Formula & System & Functional & Remark & Result \\
\hline
amorphous HfO2 with 6.7 OH per nm² & tetraisopropoxohafnium adsorbed on a full inhibitor layer of bis(dimethylamino)dimethylsilane (bound by SiMe2(NMe2)2 + H* → SiC4H12N* + C2H7N; 1.7 per nm²), less one molecule per cell,, 1.19 nm² cell, gas at 10 Pa & transition-state theory on optB88-vdW//r2SCAN+rVV10 & not checked against measurements; crowded by its periodic images; one patch of a glass that a learned potential made; with estimated vibrations & log10 θeq of the intact molecule at 250 °C, neglecting reactions -0.1 \\
Ru (0001), bare & Co(CO)3(NO) adsorbed on a full inhibitor layer of (dimethylamino)trimethylsilane (bound by SiMe3(NMe2) → SiC5H14N* + ½ H2; 1.9 per nm²), less one molecule per cell,, 1.57 nm² supercell & rev-vdW-DF2//r2SCAN+rVV10 & not checked against measurements & energy of molecular adsorption, with negative values meaning bound -3.27 eV \\
a-SiO2 slab with 4.1 surface OH per nm² & reaction [C2H3O2]* + Mo(MeCp)(CO)2(NO) → [C2H3O2]Mo(MeCp)(CO)(NO)* + CO (Mo(MeCp)(CO)2(NO) = dicarbonyl(methylcyclopentadienyl)(nitrosyl)molybdenum) at a full inhibitor layer of acetic acid (bound by AcOH + OH* → C2H3O2* + H2O; 3.4 per nm²), less one molecule per cell,, 1.45 nm² supercell & ωB97M-V//r2SCAN+rVV10 & not checked against measurements; one patch of a glass that a learned potential made; the slab has a lower form & reaction energy with the products still adsorbed, referenced to the separated reactants 0.44 eV \\
bare TiN(100) & reaction [C6H6N]* + Mo(CO)6 → [C6H6N]Mo(CO)5* + CO at a full inhibitor layer of aniline (bound by aniline → C6H6N* + ½ H2; 4.5 per nm²), less one molecule per cell,, 1.78 nm² cell, gas at 10 Pa & transition-state theory on optB88-vdW//r2SCAN+rVV10 & not checked against measurements; its electronic state is in doubt; with estimated vibrations & Arrhenius Ea of the reaction from the adsorbed state at 250 °C 1.49 eV; log10 of the rate constant from the adsorbed state in s⁻¹ at 250 °C -4.5 \\